Computed values

Al7PAs6 (Imm2), biaxially strained by +1% in the (001) plane
functional: PET-OMat-S (machine-learned potential)
strain energy E_s: 1.567 meV atom⁻¹
mean in-plane normal stress in the tension-positive convention: 1.070 GPa

ordered PbS0.25Se0.75 (R-3m), uniaxially strained by +2% along [11-20], zero transverse strain
functional: SevenNet-0 (machine-learned potential)
strain energy E_s: 2.405 meV atom⁻¹
axial stress under uniaxial loading (tensile positive): 1.282 GPa

ordered Hf0.5Zr0.5S2 (P-3m1), biaxially strained by +1.2% in the (0001) plane
functional: PET-MAD-S 1.6+D3(BJ) (machine-learned potential)
strain energy E_s: 3.151 meV atom⁻¹
mean in-plane normal stress in the tension-positive convention: 1.841 GPa

InGaSSe (R3m), biaxially strained by -0.8% in the (0001) plane
functional: MACE-MPA-0+D3(BJ) (machine-learned potential)
strain energy E_s: 1.143 meV atom⁻¹
mean in-plane normal stress in the tension-positive convention: -0.887 GPa

Ti2VC3 (Immm), +1% biaxial strain parallel to (100), zero out-of-plane strain
functional: GFN1-xTB (tight binding)
strain energy E_s: 3.519 meV atom⁻¹
mean in-plane normal stress in the tension-positive convention: 5.753 GPa

ordered Si0.5Ge2.5N4 (I-4), +2% biaxial strain parallel to (001), zero out-of-plane strain
functional: GGA-PBE
strain energy E_s: 11.30 meV atom⁻¹
mean in-plane normal stress in the tension-positive convention: 7.998 GPa

InGa2As2Sb (I-4m2), +2.4% shear strain between [110] and [001]
functional: GGA-PBEsol
strain energy E_s: 1.901 meV atom⁻¹
shear stress σ_s: 0.964 GPa

Ba2HfO4 (I4/mmm), uniaxial strain ∥ [001]: -2%
functional: GGA-PBE
strain energy E_s: 3.504 meV atom⁻¹
axial stress under uniaxial loading (tensile positive): -3.280 GPa

ordered Ga0.5Al0.5Sb (R3m), biaxially strained by +1% in the (0001) plane
functional: PET-MAD-S 1.6 (machine-learned potential)
strain energy E_s: 1.932 meV atom⁻¹
mean in-plane normal stress in the tension-positive convention: 1.047 GPa

HfMo2N3 (P-6m2), -1.2% biaxial strain in the (0001) plane
functional: PET-MAD-S 1.6 (machine-learned potential)
strain energy E_s: 4.422 meV atom⁻¹
mean in-plane normal stress in the tension-positive convention: -5.700 GPa

ordered WSe1.25Te0.75 (P3m1), -3.6% biaxial strain parallel to (0001), zero out-of-plane strain
functional: PET-OMAD-S+D3(BJ) (machine-learned potential)
strain energy E_s: 42.26 meV atom⁻¹
mean in-plane normal stress in the tension-positive convention: -9.928 GPa

2H-SnS2 (P-3m1), -1.6% biaxial strain in the (0001) plane
functional: MACE-MPA-0+D3(BJ) (machine-learned potential)
strain energy E_s: 6.673 meV atom⁻¹
mean in-plane normal stress in the tension-positive convention: -3.089 GPa

WTe2 (tungsten(IV) telluride), two-dimensional (2D) nanosheet, -3% uniaxial strain along the shortest lattice vector
functional: GGA-PBEsol
strain energy E_s: 10.74 meV atom⁻¹
uniaxial stress (tension positive): -3.358 N/m

TaNbCN (P3m1), +2.4% biaxial strain in the (0001) plane, other dimensions held
functional: PET-MAD-S 1.6 (machine-learned potential)
strain energy E_s: 24.32 meV atom⁻¹
mean in-plane normal stress in the tension-positive convention: 14.27 GPa

ordered MoSe1.5Te0.5 (P3m1), +2.4% biaxial strain parallel to (0001), zero out-of-plane strain
functional: PET-OMAD-S+D3(BJ) (machine-learned potential)
strain energy E_s: 15.77 meV atom⁻¹
mean in-plane normal stress in the tension-positive convention: 5.074 GPa

RbCuTe (P4/nmm), +1% biaxial strain in the (001) plane, other dimensions held
functional: GGA-PBE
strain energy E_s: 0.879 meV atom⁻¹
mean in-plane normal stress in the tension-positive convention: 0.520 GPa

MoSe2 (molybdenum(IV) selenide), two-dimensional (2D) nanosheet, +0.5% uniaxial strain along the shortest lattice vector
functional: Stillinger-Weber (force field)
strain energy E_s: 0.257 meV atom⁻¹
uniaxial stress (tension positive): 0.517 N/m

Co6Pd (C2/m), biaxially strained by +1.2% in the (001) plane
functional: PET-OMat-S (machine-learned potential)
strain energy E_s: 2.714 meV atom⁻¹
mean in-plane normal stress in the tension-positive convention: 3.054 GPa

Li2TaNbO6 (R3), -1% biaxial strain in the (0001) plane
functional: PET-OMat-S+D3(BJ) (machine-learned potential)
strain energy E_s: 2.254 meV atom⁻¹
mean in-plane normal stress in the tension-positive convention: -3.197 GPa

In4Sb3Bi (Pmm2), +1.5% shear strain between [010] and [001]
functional: MACE-MPA-0 (machine-learned potential)
strain energy E_s: 0.585 meV atom⁻¹
shear stress σ_s: 0.339 GPa

NbTi3O8 (C2/m), biaxially strained by -1.2% in the (001) plane
functional: GGA-PBEsol
strain energy E_s: 2.825 meV atom⁻¹
mean in-plane normal stress in the tension-positive convention: -3.495 GPa

Ga3AlN2As2 (Cmm2), biaxially strained by -0.5% in the (001) plane
functional: MACE-MPA-0 (machine-learned potential)
remark: doubtful: it relaxed to a cell whose proportions differ from the given one's by over 8%
strain energy E_s: 0.204 meV atom⁻¹
mean in-plane normal stress in the tension-positive convention: -0.398 GPa

PbSiGe2 (P3m1), +1.5% biaxial strain parallel to (0001), zero out-of-plane strain
functional: r²SCAN
remark: doubtful: it includes the strain energy of another functional's geometry
strain energy E_s: 12.06 meV atom⁻¹

CsPbClBr2 (P4/mmm), uniaxially strained by -4.5% along [100], zero transverse strain
functional: PET-OMAD-S (machine-learned potential)
strain energy E_s: 15.42 meV atom⁻¹
axial stress under uniaxial loading (tensile positive): -3.074 GPa